DFT (PBEsol) predicts that ordered Cu₂ZnSiTe₃.₅Se₀.₅ (P1, #1) has a Cu₂ZnSiTe₄–Cu₂ZnSiSe₄ mixing energy (P1 endmembers as reference) of 7.457 meV atom⁻¹.